NH₂NH* → NH₂* + NH* on Ir(111) was studied in optB88-vdW//rev-vdW-DF2 (remark: the same calculation in rev-vdW-DF2 missed its lab check), where its ETS − EIS, with the adsorbed reactant as initial state equals 0.61 eV.
Within HSE06 + transition-state theory with r²SCAN prefactors, interstitial hydrogen in amorphous indium zinc oxide (In:Zn = 2:1) (168-atom sample no. 6) (remark: a learned potential made the glass; the activation energy is too high, to judge by measurements) is found to have an Arrhenius activation energy of the defect diffusivity (q = +1, 100–400 °C) of 0.97 eV and a log10 of the frequency factor D0 for diffusion in cm²/s, charge +1, 100–400 °C of -2.0.